Computed values

Calculations on Au3Cu3Sn2 (P-6m2) with DFT (PBE) yield an energy of formation of 0.00 eV/atom.
Calculations on ordered Sn0.5Ge0.5S (R-3m, rhombohedral) with TPSS (remark: doubtful: it includes the strain energy of another functional's geometry) yield an energy of formation of -0.34 eV/atom.
With DFT (PBEsol), we obtain for Ga2SnO4 (Ama2, orthorhombic) an energy of formation of -1.71 eV/atom.
With PET-OMAD-S (machine-learned potential), we obtain for a sheet of Sb2Te3 an energy of formation of -0.09 eV/atom.
Calculations on ordered AlP0.5Sb0.5 (P4/mmm, tetragonal) with DFT (PBEsol) yield an energy of formation of -0.01 eV/atom.
Calculations on Re11CrB4 (Amm2, orthorhombic) with DFT (PBE) yield an energy of formation of -0.20 eV/atom.
Calculations on FeTi2SeS2 (C2, monoclinic) with DFT (PBE) (remark: doubtful: it includes the strain energy of another functional's geometry) yield an energy of formation of -0.88 eV/atom.
With DFT (PBE), we obtain for ordered Ga0.4In0.6P0.6As0.4 (Imm2, orthorhombic) an energy of formation of -0.27 eV/atom.
Calculations on Ni6FeMn (P4/mmm, tetragonal) with SevenNet-0 (machine-learned potential) yield an energy of formation of -0.05 eV/atom.
With DFT (PBE), we obtain for SnSrO2 (R3m, rhombohedral) an energy of formation of -1.87 eV/atom.
Calculations on AlCuRhNi (F-43m, cubic) with MACE-MPA-0 (machine-learned potential) yield an energy of formation of -0.36 eV/atom.
With MS2, we obtain for cubic trilithium bismuthide (remark: doubtful: it includes the strain energy of another functional's geometry) an energy of formation of -0.55 eV/atom. In the lab, it shows a formation enthalpy of -232.3 kJ/mol.